Formula & Space group & System & Theory & Remark & Result \\
\hline
monoclinic hafnia & P2$_{1}$/c & F at an interstitial site ($\mathrm{F_{i}}$), net spin 2 μB at charge +1 and 1 μB at charge 0, in a metastable form at charge 0 & DD-r²SCAN + one-dimensional multiphonon theory with HSE06 coupling & the same atoms are lower as another defect; the host also self-traps holes; from an extrapolated curve; near or past the s-wave limit, so it only shows fast capture; such values missed their lab check badly, and real capture can be far faster & direct multiphonon-emission cross section for valence-band hole capture at room temperature, q = 0 3.2e-14 cm² \\
4H-silicon carbide & P6$_{3}$mc & Si-site Ni (NiSi), on the hexagonal site of Si, net spin 3 μB at charge -1 and 2 μB at charge -2 & r²SCAN + one-dimensional multiphonon theory with HSE06 coupling & such values missed their lab check badly, and real capture can be far faster & direct non-radiative multiphonon capture cross-section for electrons at room temperature, defect initially in charge state -1 9.6e-18 cm² \\
wurtzite gallium(III) nitride & - & H at an interstitial site ($\mathrm{H_{i}}$), net spin 1 μB at charge 0 and 0 μB at charge -1 & r²SCAN + one-dimensional multiphonon theory with HSE06 coupling & one charge is never the lowest (negative U); such values missed their lab check badly, and real capture can be far faster & direct non-radiative multiphonon capture cross-section for electrons at room temperature, defect initially in charge state 0 5.7e-14 cm² \\
InGaZnO4 & P2/m & Mg on Zn's site next to a vacancy of O, with its cations ordered, on the O site with 3 In + 1 Zn neighbours at a mean 2.12 Å, net spin 1 μB at charge +1 and 0 μB at charge 0, in a metastable form at charge 0 & r²SCAN + one-dimensional multiphonon theory with HSE06 coupling & one charge is never the lowest (negative U); the pair isn't bound at some charges; such values missed their lab check badly, and real capture can be far faster & direct multiphonon-emission cross section for valence-band hole capture at room temperature, q = 0 2.8e-18 cm² \\